DFT results

- LaAlTeSe in Pm: DFT-PBEsol (remark: doubtful: the gap is so narrow that the bands may be inverted) orientationally averaged effective hole mass (harmonic average) 0.168 m_e
- trirutile-type lithium hexafluorotitanate, at 6 GPa: DFT-PBEsol change in cell volume -8.372 %
- monoclinic Al2Se3S2 in Cm, monoclinic: DFT-r2SCAN transverse wave speed c_T in a polycrystalline solid 2.613 km/s, Debye temperature from elastic constants 296.1 K
- orthorhombic Y2CuGe6 in Amm2, orthorhombic, +2% [010] uniaxial strain, lateral dimensions fixed: DFT-r2SCAN ⟨d_NN⟩ 2.558 angstrom, min. Ge–1NN distance 2.320 angstrom, distance from Ge to its farthest first-shell neighbor 2.539 angstrom